Relaxed structures from a DFT study of these cases:
- Al on Si's site with added H near the interface of nitrided SiO2 on the polar faces of 4H-SiC
- Al on Si's site near the interface of nitrided SiO2 on the polar faces of 4H-SiC

They can include metastable forms and reference structures, such as a clean host or a free molecule. Learned potentials proposed many of the starting structures, and made any amorphous part.

A periodic cell (AlC83H3N13O62Si121, charge +1), relaxed in r2SCAN:
283
Lattice="11.0972 0 0 -0.4268 11.089 0 -0.4669 -0.38 26.8402" pbc="T T T"
C 7.977 0.717 0.561
C 2.016 2.074 0.733
C 3.276 7.3 0.699
C 0.2 7.963 0.687
C 10.119 2.955 0.812
C 6.327 6.533 0.764
N 4.994 1.397 0.941
C 1.204 5.072 0.88
N 8.363 8.806 0.897
N 5.393 9.586 0.882
N 10.535 10.991 0.914
N 7.083 3.627 0.983
N 4.18 4.301 0.989
N 9.239 5.842 1.014
N 2.439 10.27 0.959
Si 9.721 1.154 1.326
Si 5.014 7.871 1.289
Si 1.984 8.568 1.335
Si 10.036 9.307 1.3
Si 7.092 10.026 1.267
Si 1.567 0.343 1.382
Si 6.67 1.922 1.363
Si 3.746 2.606 1.381
Si 0.753 3.348 1.443
Si 8.765 4.154 1.439
Si 5.829 4.794 1.447
Si 2.932 5.53 1.442
Si 8.037 7.095 1.408
Si 4.127 10.779 1.378
Si -0.169 6.267 1.472
C 9.675 1.156 3.233
C 4.98 7.794 3.209
C 1.982 8.517 3.238
C 10.116 9.261 3.219
C 7.118 10.051 3.199
C 1.567 0.401 3.274
C 6.699 1.879 3.258
C 3.7 2.612 3.282
C 0.734 3.354 3.313
C 8.819 4.11 3.309
C 5.842 4.848 3.315
C 2.869 5.581 3.313
C -0.131 6.311 3.326
C 7.967 7.079 3.285
C 4.13 10.757 3.268
Si 6.265 0.163 3.889
Si 3.275 0.892 3.917
Si 0.292 1.628 3.911
Si 8.396 2.375 3.9
Si 5.413 3.11 3.916
Si 2.441 3.847 3.938
Si 10.534 4.585 3.931
Si 7.543 5.352 3.925
Si 4.57 6.084 3.915
Si 1.579 6.808 3.915
Si 9.677 7.563 3.907
Si 6.687 8.32 3.864
Si 3.698 9.028 3.872
Si 0.712 9.761 3.887
Si 8.828 10.51 3.855
C 6.266 0.164 5.796
C 3.279 0.899 5.819
C 0.293 1.636 5.812
C 8.402 2.378 5.798
C 5.418 3.117 5.809
C 2.432 3.854 5.831
C 10.531 4.601 5.812
C 7.541 5.354 5.808
C 4.567 6.087 5.807
C 1.575 6.816 5.81
C 9.673 7.569 5.797
C 6.683 8.309 5.776
C 3.7 9.029 5.785
C 0.717 9.765 5.79
C 8.826 10.509 5.768
Si 1.574 0.398 6.446
Si 9.682 1.138 6.405
Si 6.697 1.886 6.425
Si 0.714 3.37 6.441
Si 8.814 4.116 6.404
Si 5.839 4.848 6.427
Si 2.862 5.586 6.424
Si -0.146 6.338 6.406
Si 7.965 7.079 6.414
Si 4.983 7.81 6.417
Si 1.997 8.539 6.426
Si 10.107 9.288 6.415
Si 7.118 10.025 6.407
Si 4.131 10.754 6.424
Si 3.715 2.621 6.46
C 1.567 0.345 8.328
C 9.686 1.137 8.297
C 6.711 1.886 8.324
C 3.773 2.64 8.339
C 0.646 3.442 8.328
C 8.788 4.132 8.284
C 5.838 4.859 8.325
C 2.865 5.585 8.313
C -0.159 6.369 8.29
C 7.966 7.079 8.317
C 4.986 7.805 8.315
C 2.003 8.53 8.332
C 10.099 9.292 8.318
C 7.119 10.021 8.308
C 4.136 10.752 8.33
Si -0.113 -0.083 8.94
Si 7.984 0.653 8.932
Si 5 1.395 8.946
Si 10.045 2.891 8.851
Si 7.113 3.624 8.939
Si 4.143 4.342 8.948
Si 1.129 5.161 8.867
Si 9.248 5.843 8.921
Si 6.262 6.575 8.938
Si 3.284 7.303 8.946
Si 0.281 8.065 8.944
Si 8.402 8.801 8.934
Si 5.415 9.521 8.947
Al 1.988 2.144 8.975
Si 2.422 10.256 8.957
C 10.024 2.879 10.73
C 7.997 0.649 10.835
C 1.142 5.186 10.758
C 9.26 5.837 10.843
C 6.27 6.563 10.842
C 8.417 8.804 10.837
C -0.097 -0.07 10.863
C 5.023 1.369 10.856
C 7.136 3.623 10.858
C 4.144 4.336 10.868
C 3.286 7.287 10.857
C 0.28 8.053 10.871
C 5.426 9.497 10.86
C 2.447 10.231 10.884
Si 0.597 3.486 11.037
C 2.013 2.121 11.165
Si 9.705 1.156 11.427
Si 7.975 7.082 11.425
Si 6.728 1.887 11.459
Si 3.8 2.606 11.525
Si 8.846 4.121 11.464
Si 5.857 4.843 11.476
Si 2.858 5.566 11.461
Si -0.149 6.332 11.488
Si 4.989 7.767 11.493
Si 1.997 8.501 11.488
Si 10.117 9.308 11.474
Si 7.128 10.018 11.459
Si 4.163 10.732 11.482
Si 1.61 0.326 11.57
C 1.3 2.8 12.464
C 9.763 1.196 13.316
C 6.755 1.894 13.336
C 7.988 7.081 13.291
C 3.818 2.59 13.435
C 8.932 4.104 13.437
C 5.904 4.833 13.391
C 2.833 5.492 13.375
C 4.975 7.718 13.425
C 1.992 8.466 13.38
C 10.13 9.332 13.389
C 7.142 10.023 13.354
C 4.18 10.706 13.383
C -0.133 6.292 13.458
C 1.644 0.33 13.576
Si 0.43 1.77 13.731
Si 2.324 3.699 13.714
Si 7.612 5.371 13.905
Si 9.645 7.636 13.941
Si 3.707 8.979 13.944
Si 6.302 0.169 13.97
Si 8.462 2.372 13.959
Si 5.506 3.123 14.039
Si 1.598 6.723 14.043
Si 6.697 8.285 13.979
Si 8.836 10.574 13.95
Si 3.392 0.865 14.059
Si 4.554 5.953 14.056
Si 0.738 9.693 14.108
Si 10.539 4.662 14.285
C 0.74 3.36 14.812
O 7.826 5.5 15.532
H 6.701 8.274 15.46
O 8.469 2.198 15.599
O 3.493 8.927 15.571
O 8.62 10.754 15.591
N 6.363 0.415 15.713
O 3.695 0.965 15.683
O 4.527 5.639 15.692
N 9.417 7.808 15.652
N 5.459 3.1 15.794
N 1.671 6.729 15.82
N 0.728 9.335 15.846
H 0.765 3.29 15.901
Si 7.984 0.757 16.223
O 10.369 5.363 16.212
Si 5.123 1.463 16.334
Si 2.147 8.377 16.282
Si 8.92 6.338 16.36
Si 10.451 8.716 16.709
Si 5.016 4.479 16.752
Si 0.623 6.15 17.062
O -0.106 7.475 17.633
O 6.107 5.179 17.732
O 7.976 0.854 17.8
O 3.911 3.889 17.829
O 8.345 6.571 17.808
O 2.538 8.3 17.812
O 4.976 1.51 17.947
O 9.798 9.591 17.887
O 1.037 5.506 18.511
Si 6.919 6.301 18.553
O 6.092 7.69 18.655
O 0.304 0.576 18.836
Si 4.015 2.554 18.771
O 2.55 1.896 18.943
Si 7.638 0.353 19.297
Si 2.475 8.758 19.347
O 6.028 10.323 19.31
Si 10.027 10.411 19.263
O 2.089 10.325 19.37
Si 1.753 0.659 19.572
Si 5.573 8.807 19.722
O 8.582 10.784 19.805
O 3.976 8.661 19.921
O 7.412 5.767 19.98
Si 0.644 6.268 19.981
O 1.41 7.72 20.014
O 10.113 6.145 20.102
O 7.419 1.693 20.16
O 4.611 2.803 20.237
O -0.36 9.754 20.597
Si 8.789 5.468 20.787
O 8.921 3.845 20.881
O 6.233 8.435 21.137
O 1.454 0.803 21.168
Si 7.91 2.668 21.372
O 1.174 5.587 21.361
Si 5.115 2.595 21.761
O 6.54 3.355 21.916
Si 0.223 10.64 21.858
O 5.417 1.047 22.156
O 8.575 6.102 22.241
O 7.605 10.396 22.18
O 8.641 1.806 22.528
Si 6.601 9.182 22.51
O 10.532 0.038 22.776
O 3.974 3.1 22.766
O 1.265 9.877 22.829
Si 8.974 0.3 23.03
Si 1.278 5.753 22.976
O 5.3 9.787 23.243
O 2.324 6.904 23.425
Si 5.275 0.215 23.542
O 1.824 4.353 23.539
Si 7.723 6.581 23.512
O 7.32 8.129 23.452
O 6.397 5.669 23.682
O -0.11 6.108 23.718
O 3.718 0.202 23.897
Si 3.173 3.647 24.049
Si 2.033 10.34 24.192
O 8.63 -0.008 24.596
O 4.571 7.297 24.656
O 6.147 0.848 24.772
O 4.189 4.664 24.789
Si 5.284 5.848 24.832
O 8.636 6.528 24.822
Si 2.975 7.497 24.78
O 2.558 9.03 24.952
O 1.499 0.122 25.147
O 2.636 2.523 25.078
Si 10.13 6.047 25.095
O -0.065 2.147 25.22
O 8.267 2.361 25.353
Si 7.601 0.859 25.524
O 9.985 4.466 25.466
Si 1.413 1.647 25.698
Si 9.728 2.91 25.831
O 2.533 6.678 26.121
O -0.285 7.148 26.115
O 6.11 5.881 26.213
H 0.785 4.693 26.631

A periodic cell (AlC83H3N13O62Si121, net moment 1 μB), relaxed in r2SCAN:
283
Lattice="11.0972 0 0 -0.4268 11.089 0 -0.4669 -0.38 26.8402" pbc="T T T"
C 7.981 0.707 0.547
C 2.021 2.064 0.719
C 3.281 7.293 0.698
C 0.203 7.955 0.687
C 10.124 2.945 0.799
C 6.335 6.522 0.757
N 4.998 1.383 0.928
C 1.209 5.064 0.867
N 8.368 8.793 0.888
N 5.399 9.573 0.87
N 2.444 10.256 0.946
N 10.539 10.978 0.901
N 7.087 3.614 0.97
N 4.186 4.289 0.976
N 9.244 5.831 1.005
Si 9.724 1.141 1.314
Si 5.021 7.859 1.285
Si 1.988 8.557 1.335
Si 10.04 9.296 1.297
Si 7.097 10.014 1.258
Si 1.571 0.331 1.368
Si 6.674 1.908 1.353
Si 3.751 2.594 1.369
Si 0.758 3.338 1.431
Si 8.769 4.142 1.431
Si 5.835 4.782 1.437
Si 2.937 5.52 1.432
Si 8.043 7.083 1.405
Si 4.132 10.765 1.368
Si -0.164 6.257 1.467
C 9.679 1.141 3.218
C 6.704 1.862 3.244
C 4.987 7.779 3.201
C 1.987 8.503 3.231
C 10.119 9.246 3.21
C 7.122 10.036 3.188
C 1.572 0.385 3.257
C 3.706 2.597 3.265
C 0.739 3.34 3.297
C 8.823 4.095 3.296
C 5.848 4.835 3.302
C 2.875 5.568 3.299
C -0.126 6.296 3.316
C 7.973 7.064 3.278
C 4.135 10.74 3.255
Si 8.831 10.494 3.848
Si 6.27 0.147 3.882
Si 3.28 0.876 3.903
Si 0.295 1.611 3.895
Si 8.401 2.36 3.891
Si 5.421 3.096 3.901
Si 2.446 3.833 3.923
Si 10.538 4.57 3.92
Si 7.549 5.336 3.92
Si 4.576 6.069 3.908
Si 1.585 6.792 3.91
Si 9.683 7.546 3.904
Si 6.692 8.304 3.861
Si 3.704 9.013 3.868
Si 0.715 9.744 3.876
C 6.27 0.144 5.785
C 3.283 0.881 5.799
C 0.296 1.615 5.788
C 8.407 2.358 5.785
C 5.431 3.101 5.787
C 2.44 3.838 5.808
C 10.534 4.583 5.792
C 7.548 5.334 5.8
C 4.572 6.07 5.796
C 1.581 6.795 5.8
C 9.679 7.546 5.79
C 6.687 8.29 5.771
C 3.704 9.01 5.777
C 0.719 9.738 5.771
C 8.829 10.488 5.756
Si 1.574 0.371 6.417
Si 9.686 1.117 6.396
Si 6.703 1.866 6.418
Si 3.727 2.608 6.431
Si 0.718 3.353 6.418
Si 8.822 4.094 6.401
Si 5.845 4.832 6.421
Si 2.869 5.567 6.418
Si -0.138 6.315 6.405
Si 7.971 7.058 6.414
Si 4.987 7.791 6.418
Si 2.001 8.517 6.423
Si 10.11 9.265 6.411
Si 7.122 10.006 6.406
Si 4.134 10.737 6.418
C 1.561 0.297 8.283
C 9.689 1.111 8.279
C 6.715 1.863 8.31
C 3.802 2.632 8.294
C 0.661 3.412 8.279
C 8.801 4.102 8.277
C 5.846 4.841 8.312
C 2.872 5.564 8.3
C -0.147 6.336 8.285
C 7.972 7.055 8.31
C 4.988 7.784 8.313
C 2.007 8.504 8.325
C 10.1 9.262 8.307
C 7.122 10 8.304
C 4.135 10.733 8.318
Si 10.074 2.86 8.847
Si -0.116 -0.11 8.931
Si 7.989 0.633 8.931
Si 5 1.378 8.938
Al 2.011 2.105 8.868
Si 7.117 3.6 8.928
Si 4.15 4.328 8.944
Si 1.142 5.115 8.87
Si 9.258 5.816 8.92
Si 6.27 6.555 8.941
Si 0.285 8.037 8.944
Si 8.405 8.776 8.937
Si 5.414 9.502 8.946
Si 3.285 7.278 8.954
Si 2.419 10.234 8.952
C 10.075 2.839 10.712
C 1.162 5.117 10.749
C -0.107 -0.1 10.849
C 7.99 0.632 10.834
C 4.998 1.363 10.844
C 7.133 3.597 10.83
C 9.27 5.805 10.83
C 6.276 6.546 10.844
C 8.415 8.779 10.838
C 2.047 2.067 10.904
C 4.15 4.328 10.866
C 3.282 7.27 10.867
C 0.281 8.024 10.86
C 5.416 9.484 10.853
C 2.428 10.226 10.877
Si 0.704 3.361 11.089
Si 9.711 1.138 11.433
Si 6.706 1.871 11.446
Si 8.855 4.069 11.422
Si 7.989 7.05 11.437
Si 1.589 0.367 11.535
Si 3.733 2.604 11.494
Si 5.867 4.824 11.482
Si 2.851 5.541 11.487
Si -0.124 6.288 11.473
Si 4.989 7.752 11.496
Si 1.988 8.492 11.493
Si 10.118 9.279 11.48
Si 7.122 9.998 11.459
Si 4.144 10.724 11.471
C 0.804 3.263 12.85
C 9.739 1.16 13.335
C 6.703 1.878 13.32
C 8.917 4.04 13.344
C 8.007 7.051 13.306
C 3.726 2.601 13.405
C 5.92 4.825 13.402
C 2.838 5.494 13.43
C -0.114 6.24 13.433
C 4.977 7.716 13.424
C 1.976 8.471 13.384
C 10.123 9.301 13.396
C 7.121 10.002 13.351
C 4.149 10.704 13.368
C 1.608 0.386 13.529
Si 0.373 1.795 13.89
Si 8.425 2.348 13.929
Si 2.259 3.725 13.883
Si -0.374 4.388 13.853
Si 7.675 5.326 13.926
Si 3.693 8.974 13.942
Si 6.27 0.153 13.959
Si 3.353 0.874 14.034
Si 5.453 3.121 14.013
Si 9.682 7.574 13.963
Si 6.707 8.257 13.98
Si 8.815 10.542 13.953
Si 4.566 5.956 14.063
Si 1.581 6.72 14.09
Si 0.727 9.721 14.093
C 0.737 3.299 15.125
O 7.97 5.432 15.542
H 6.724 8.247 15.462
O 8.414 2.189 15.57
O 3.495 8.933 15.568
O 8.573 10.736 15.591
N 6.321 0.406 15.705
O 3.658 0.963 15.659
O 4.558 5.67 15.704
N 9.519 7.757 15.677
N 5.406 3.099 15.774
N 0.745 9.41 15.841
N 1.642 6.78 15.871
Si 7.944 0.754 16.204
H 0.661 3.324 16.212
Si 5.081 1.461 16.315
Si 2.145 8.422 16.308
Si 9.004 6.3 16.438
Si 5.025 4.491 16.746
O 10.378 5.423 16.701
Si -0.616 8.759 16.715
Si 0.624 6.242 17.191
O 6.131 5.174 17.726
O 0.034 7.665 17.739
O 7.938 0.873 17.783
O 3.922 3.924 17.837
O 8.245 6.751 17.761
O 2.602 8.397 17.835
O 9.758 9.671 17.841
O 4.929 1.516 17.932
Si 6.889 6.349 18.533
O 1.169 5.642 18.619
O 5.979 7.682 18.686
O 0.291 0.633 18.821
Si 4.004 2.585 18.764
O 2.524 1.975 18.962
Si 10.015 10.46 19.226
Si 7.631 0.387 19.286
O 6.037 10.344 19.325
Si 2.481 8.841 19.37
O 2.085 10.409 19.374
Si 1.731 0.727 19.568
Si 5.551 8.838 19.743
O 9.011 -0.243 19.801
O 7.44 5.814 19.946
Si 0.689 6.367 20.035
O 3.962 8.768 19.999
O 7.415 1.736 20.145
O 10.147 6.212 20.122
O 1.442 7.826 20.103
O 4.622 2.813 20.23
O -0.372 9.799 20.564
Si 8.81 5.521 20.762
O 8.929 3.893 20.872
O 6.245 8.447 21.142
O 1.422 0.856 21.167
Si 7.919 2.711 21.351
O 1.195 5.641 21.398
Si 5.126 2.618 21.751
Si 0.211 10.669 21.832
O 6.547 3.386 21.91
O 5.436 1.073 22.154
O 8.575 6.141 22.226
O 7.593 10.43 22.165
O 8.652 1.838 22.506
Si 6.607 9.206 22.506
O 10.525 0.045 22.771
O 3.983 3.12 22.76
O 1.262 9.903 22.8
Si 8.971 0.329 23.008
Si 1.292 5.779 23.003
O 5.303 9.806 23.242
O 2.343 6.923 23.444
Si 5.277 0.235 23.531
Si 7.728 6.612 23.498
O 7.337 8.166 23.458
O 1.83 4.372 23.559
O 6.394 5.707 23.665
O -0.102 6.127 23.732
O 3.716 0.226 23.867
Si 3.184 3.661 24.047
Si 2.034 10.359 24.16
O 8.624 0.01 24.575
O 4.586 7.32 24.688
O 6.14 0.862 24.772
O 4.2 4.681 24.785
Si 5.295 5.866 24.829
O 8.633 6.535 24.814
Si 2.989 7.525 24.791
O 2.57 9.06 24.933
O 1.502 0.133 25.124
O 2.648 2.531 25.073
Si 10.124 6.052 25.097
O -0.057 2.16 25.208
O 8.266 2.367 25.346
Si 7.599 0.865 25.515
O 9.979 4.469 25.459
Si 1.419 1.654 25.685
Si 9.73 2.912 25.822
O 2.526 6.702 26.12
O -0.289 7.149 26.116
O 6.128 5.873 26.207
H 0.789 4.687 26.617

A periodic cell (AlC83H3N13O62Si121, charge -1), relaxed in r2SCAN:
283
Lattice="11.0972 0 0 -0.4268 11.089 0 -0.4669 -0.38 26.8402" pbc="T T T"
C 7.986 0.701 0.545
C 2.026 2.059 0.716
C 3.287 7.288 0.698
C 0.209 7.948 0.687
C 10.129 2.939 0.798
C 6.339 6.517 0.757
N 5.004 1.376 0.923
C 1.214 5.058 0.863
N 8.373 8.785 0.885
N 5.405 9.565 0.867
N 2.45 10.249 0.94
N 10.544 10.971 0.896
N 7.093 3.607 0.966
N 4.192 4.284 0.97
N 9.249 5.825 1.002
Si 9.73 1.134 1.316
Si 5.026 7.853 1.291
Si 1.995 8.55 1.337
Si 10.045 9.289 1.3
Si 7.103 10.005 1.262
Si 1.577 0.323 1.369
Si 6.68 1.902 1.356
Si 3.758 2.588 1.371
Si 0.763 3.332 1.433
Si 8.774 4.136 1.434
Si 5.84 4.776 1.438
Si 2.943 5.513 1.433
Si 8.048 7.076 1.408
Si 4.138 10.757 1.37
Si -0.159 6.251 1.469
C 9.684 1.133 3.214
C 6.712 1.855 3.24
C 4.993 7.772 3.202
C 1.993 8.494 3.227
C 10.124 9.238 3.207
C 7.129 10.028 3.187
C 1.578 0.377 3.252
C 3.713 2.59 3.26
C 0.745 3.333 3.294
C 8.829 4.088 3.295
C 5.855 4.83 3.298
C 2.882 5.562 3.295
C -0.12 6.289 3.314
C 7.979 7.057 3.278
C 4.142 10.733 3.252
Si 6.276 0.14 3.885
Si 3.287 0.869 3.904
Si 0.302 1.604 3.897
Si 8.408 2.353 3.894
Si 5.43 3.09 3.901
Si 2.453 3.826 3.925
Si 10.544 4.563 3.924
Si 7.555 5.328 3.925
Si 4.582 6.061 3.911
Si 1.591 6.784 3.913
Si 9.689 7.538 3.909
Si 6.699 8.297 3.866
Si 3.709 9.006 3.871
Si 0.721 9.734 3.876
Si 8.838 10.487 3.852
C 6.276 0.138 5.782
C 3.29 0.872 5.791
C 0.303 1.606 5.781
C 8.415 2.351 5.783
C 5.442 3.095 5.777
C 2.448 3.83 5.801
C 10.542 4.574 5.79
C 7.556 5.327 5.801
C 4.579 6.062 5.795
C 1.587 6.786 5.798
C 9.685 7.537 5.791
C 6.694 8.283 5.771
C 3.71 9.002 5.775
C 0.725 9.726 5.76
C 8.836 10.48 5.755
Si 1.58 0.357 6.415
Si 9.696 1.112 6.401
Si 6.71 1.862 6.421
Si 3.74 2.602 6.429
Si 0.728 3.342 6.426
Si 8.833 4.086 6.41
Si 5.853 4.822 6.426
Si 2.874 5.556 6.424
Si -0.131 6.303 6.414
Si 7.978 7.05 6.421
Si 4.992 7.783 6.422
Si 2.005 8.509 6.426
Si 10.118 9.257 6.415
Si 7.129 10 6.41
Si 4.138 10.731 6.42
C 1.566 0.282 8.257
C 9.697 1.106 8.277
C 6.723 1.858 8.309
C 3.814 2.626 8.27
C 0.675 3.397 8.271
C 8.812 4.094 8.282
C 5.853 4.835 8.313
C 2.876 5.555 8.299
C -0.139 6.324 8.29
C 7.978 7.048 8.313
C 4.992 7.778 8.313
C 2.011 8.495 8.323
C 10.106 9.254 8.308
C 7.127 9.995 8.304
C 4.139 10.728 8.314
Si -0.104 -0.112 8.927
Si 7.998 0.632 8.934
Si 5.002 1.379 8.935
Al 2.035 2.077 8.887
Si 10.097 2.854 8.863
Si 7.127 3.596 8.935
Si 4.152 4.314 8.942
Si 1.148 5.091 8.886
Si 9.265 5.807 8.931
Si 6.274 6.549 8.945
Si 0.289 8.026 8.95
Si 8.41 8.771 8.94
Si 5.417 9.499 8.947
Si 2.418 10.231 8.948
Si 3.286 7.268 8.957
C 10.09 2.837 10.721
C -0.105 -0.099 10.844
C 7.992 0.633 10.836
C 4.998 1.365 10.841
C 2.053 2.059 10.838
C 7.139 3.597 10.835
C 1.165 5.102 10.756
C 9.271 5.802 10.838
C 6.276 6.545 10.845
C 8.415 8.779 10.839
C 4.148 4.324 10.862
C 3.281 7.268 10.868
C 0.28 8.017 10.865
C 5.415 9.484 10.852
C 2.425 10.224 10.872
Si 0.748 3.319 11.164
Si 9.716 1.145 11.435
Si 6.7 1.871 11.444
Si 8.87 4.062 11.44
Si 7.991 7.048 11.441
Si 1.597 0.404 11.511
Si 3.696 2.592 11.475
Si 5.862 4.819 11.48
Si 2.845 5.535 11.487
Si -0.118 6.272 11.489
Si 4.986 7.752 11.494
Si 1.986 8.497 11.491
Si 10.122 9.284 11.478
Si 7.121 10.001 11.457
Si 4.138 10.729 11.463
C 0.721 3.343 12.895
C 9.727 1.173 13.342
C 6.687 1.885 13.32
C 7.998 7.06 13.311
C 7.112 10.011 13.35
C 3.696 2.616 13.399
C 8.899 4.054 13.368
C 5.904 4.833 13.403
C 2.825 5.505 13.437
C 4.968 7.725 13.423
C 1.967 8.487 13.385
C 10.113 9.314 13.396
C 4.136 10.714 13.364
C 1.59 0.414 13.524
C -0.13 6.257 13.455
Si 0.36 1.843 13.912
Si 8.409 2.36 13.931
Si 2.211 3.737 13.902
Si -0.379 4.388 13.92
Si 7.66 5.332 13.931
Si 3.684 8.986 13.937
Si 8.808 10.557 13.949
Si 6.256 0.161 13.951
Si 3.333 0.891 14.024
Si 5.424 3.129 14
Si 9.678 7.586 13.962
Si 6.699 8.266 13.977
Si 4.551 5.964 14.059
Si 1.567 6.733 14.086
Si 0.718 9.749 14.083
C 0.732 3.306 15.217
H 6.712 8.258 15.459
O 8.393 2.194 15.576
O 7.945 5.457 15.553
O 3.491 8.94 15.566
O 8.56 10.738 15.592
N 6.307 0.408 15.703
O 3.645 0.967 15.655
O 4.555 5.683 15.708
N 9.507 7.777 15.682
N 5.391 3.105 15.77
N 0.738 9.428 15.839
N 1.631 6.795 15.875
Si 7.929 0.755 16.197
Si 5.066 1.465 16.304
H 0.72 3.277 16.307
Si 2.135 8.437 16.3
Si 8.984 6.324 16.439
Si 5.015 4.496 16.736
O 10.351 5.447 16.725
Si -0.62 8.775 16.71
Si 0.61 6.258 17.185
O 6.121 5.172 17.73
O 0.029 7.685 17.744
O 7.926 0.868 17.781
O 3.917 3.934 17.841
O 8.225 6.776 17.767
O 2.595 8.422 17.832
O 9.755 9.686 17.842
O 4.916 1.518 17.926
Si 6.875 6.351 18.53
O 1.161 5.657 18.616
O 5.955 7.678 18.698
O 0.282 0.651 18.832
Si 4.001 2.591 18.756
O 2.518 1.99 18.975
Si 10.009 10.472 19.224
Si 7.624 0.388 19.281
O 6.031 10.342 19.336
Si 2.47 8.854 19.365
O 2.076 10.423 19.386
Si 1.723 0.742 19.574
Si 5.536 8.839 19.748
O 9.006 -0.234 19.806
O 7.432 5.815 19.945
Si 0.682 6.378 20.027
O 3.948 8.78 20.007
O 7.408 1.738 20.143
O 10.14 6.22 20.123
O 1.434 7.838 20.105
O 4.624 2.811 20.225
O -0.379 9.808 20.565
Si 8.803 5.524 20.755
O 8.925 3.895 20.87
O 6.228 8.444 21.15
O 1.412 0.868 21.175
Si 7.917 2.71 21.346
O 1.188 5.65 21.391
Si 5.126 2.615 21.744
Si 0.207 10.674 21.831
O 6.546 3.384 21.912
O 5.438 1.072 22.153
O 8.572 6.141 22.223
O 7.592 10.424 22.163
O 8.651 1.834 22.499
Si 6.603 9.204 22.509
O 10.522 0.041 22.777
O 3.982 3.116 22.755
O 1.262 9.906 22.795
Si 8.967 0.326 23.006
Si 1.287 5.781 22.995
O 5.305 9.808 23.252
O 2.336 6.925 23.441
Si 5.279 0.239 23.534
O 1.831 4.373 23.545
Si 7.728 6.608 23.497
O 7.334 8.162 23.459
O 6.396 5.701 23.664
O -0.106 6.121 23.729
O 3.717 0.228 23.863
Si 3.182 3.66 24.04
Si 2.035 10.36 24.155
O 8.617 0.006 24.571
O 4.586 7.317 24.668
O 6.14 0.868 24.774
O 4.199 4.679 24.776
Si 5.294 5.864 24.826
O 8.634 6.531 24.811
Si 2.99 7.524 24.786
O 2.575 9.06 24.924
O 1.503 0.132 25.119
O 2.645 2.531 25.065
Si 10.125 6.047 25.098
O -0.055 2.156 25.205
O 8.271 2.362 25.343
Si 7.599 0.862 25.52
O 9.979 4.463 25.453
Si 1.421 1.651 25.686
Si 9.734 2.906 25.825
O 2.536 6.701 26.115
O -0.285 7.144 26.113
O 6.125 5.876 26.202
H 0.794 4.682 26.614
